First-principles data

SCAN+rVV10 run on Mg3Si2 (P4/mbm), neutral magnesium self-interstitial, Si-rich limit, 40-atom supercell (remark: doubtful: it includes the strain energy of another functional's geometry) finished: formation energy = 1.74 eV
r²SCAN+rVV10 run on Ti3CrC4 (R-3m), neutral missing carbon atom (next to 6 Ti), 32-atom simulation cell finished: density of states within about 0.4 eV of the Fermi level = 0.365 states/eV per atom, spin polarisation near the Fermi level = 42.62 %, net spin moment of the cell = 6.7 μB, largest spin moment on one atom = 1.866 μB
r²SCAN run on TaIrRh(10-10) slab (P6_3/mmc), thickness t = 11.4 Å finished: mean distance to the nearest neighbour = 2.531 Å, distance between the film's outermost nuclei = 9.944 Å, shortest distance between two atoms = 2.373 Å
r²SCAN+rVV10 run on K5LiSb2 (R-3m), Mg substituting for Li, 1 in 4 finished: calculated widest gap near the Fermi level = 0.869 eV, calculated gap between filled and empty levels = 0.000 eV
r²SCAN run on Sr4FePtO8 (Cmmm) finished: net magnetic moment = 0.30 μB/atom
r²SCAN run on K2SCl4Br2 (I4/m), (101) surface, 11.3 Å film finished: ionization energy = 6.52 eV
HSE06+D3 run on TlAu3O6 (C2/m) finished: lattice constant a = 10.62 Å, lattice constant b = 6.703 Å, lattice constant c = 4.104 Å, density = 10.39 g/cm³, mean distance to the nearest neighbour = 2.000 Å, β of the conventional cell = 102.9 °
r²SCAN+D3(BJ) run on Ba2HfO4(001) slab (I4/mmm), thickness t = 20.0 Å (remark: doubtful: the cell, or its vacuum, may be too small for this result) finished: electron affinity = 0.57 eV
GGA-PBEsol run on Hf3Si3N8 (C2), neutral missing nitrogen atom (site 3 of 4), 28-atom cell, μi = μi(pure element) finished: formation energy = 3.33 eV
ωB97X run on NaRhSe2 (R-3m), rhodium-site nickel, on 1 of 7 sublattice sites finished: calculated widest gap near the Fermi level = 2.150 eV, calculated gap between filled and empty levels = 0.000 eV, net spin moment of the cell = 1 μB, largest spin moment on one atom = 1.251 μB
r²SCAN-L run on W7Ag (Cmmm) finished: calculated band gap = 0.00 eV
PET-MAD-S 1.6 (machine-learned potential) run on Sc4PdNi3 (R-3m), palladium-site gold, on 1 of 4 sublattice sites finished: substitution energy = 0.14 eV